ωB97M-V//ωB97X-D3(BJ) run on gaseous MoCl2(CO)3, name: tricarbonyldichloromolybdenum (remark: a ground state's spin is unsure) finished: change in the cation's energy on relaxing from the neutral's geometry = -0.73 eV, change in the anion's energy on relaxing from the neutral's geometry = -0.83 eV
harmonic transition-state theory on rev-vdW-DF2 run on step RhCl(CO)2* + B* → Rh(CO)2* + BCl* on Rh(111) with a preadsorbed B coverage of 23.8 nm⁻², 1.01 nm² of surface per periodic cell (remark: this method missed its lab check on clean surfaces' barriers; the surface itself rearranges; an adsorbed state may be short-lived; it may split as it lands; the layer has a lower arrangement that the search missed; the barrier may be too high, as the path starts above the reactants' lowest state; the layer rearranges into a lower form than its reference; may be too fast, as any rise to the separated fragments isn't counted) finished: log10 of the forward rate constant in s⁻¹ (200 °C, per site at unit coverages) = -7.6, log10 of the forward rate constant in s⁻¹ (300 °C, per site at unit coverages) = -4.0, log10 of the forward rate constant in s⁻¹ (400 °C, per site at unit coverages) = -1.5
r²SCAN+rVV10 run on (La, Na) co-doped SrTiO3 perovskite (1 La and 1 Na on Sr sites per 4 f.u.), stress-free P1 structure, lowest-energy arrangement identified (remark: not checked against measurements; its symmetry isn't settled) finished: share of O in the valence band edge = 0.98, share of Ti in the conduction band edge = 0.93
B2GP-PLYP-D3(BJ)//ωB97X-D3(BJ) run on the gas-phase dissociative electron attachment e⁻ + InCl2(NH2) → InCl2⁻ + NH2 (remark: not checked against measurements) finished: thermochemical threshold energy at 0 K = -0.47 eV
DFT-r2SCAN run on amorphous In-Ga-Zn oxide (In:Ga:Zn = 2:1:3), Ga atom (bonded to 4 O; 2.83 Å from the defect) at interstitial H (charge -1; as H on metal; nearest metals In at 1.7 Å, Ga at 2.6 Å, Zn at 2.7 Å, Ga at 2.8 Å and Zn at 3.1 Å) (remark: not checked against measurements; a learned potential made the glass; usually not the lowest form at this charge; includes a lasting rearrangement of the glass; without the cell's charged background, about 0.2 eV higher per unit of positive charge; with the core hole its sign may differ) finished: initial-state Ga 1s binding-energy shift (relative to its element's mean in the defect-free film) = -0.11 eV, initial-state Ga 1s binding-energy shift (relative to the same atom without the defect) = 0.07 eV
r²SCAN-D4//ωB97X-D3(BJ) run on the gas-phase dissociative ionization e⁻ + BH2(NMe2) → BH(NMe2) + H⁺ + 2 e⁻ (remark: not checked against measurements) finished: thermochemical threshold energy at 0 K = 17.90 eV
BEEF-vdW on rescaled rev-vdW-DF2 geometries run on one Ti atom filling a single Si vacancy in the uppermost plane of the Ni/Si-terminated NiSi (010) facet, indexed with b < a < c (remark: the same calculation in rev-vdW-DF2 missed its lab check on pure metals) finished: substitution energy (Ti taken from solid Ti, Si returned to solid Si) = 0.15 eV, segregation energy (from the like site 5.0 Å deep, negative if this site is favored) = -0.58 eV
r²SCAN+rVV10 run on Al grown pseudomorphically on Au(111), θ = 2 ML finished: work function = 4.13 eV, shortest distance from the first layer to substrate Au = 2.66 Å, Bader charge per atom of the first layer = 0.91 e, magnitude of the top layer's Hirshfeld spin moment per atom = 0.00 μB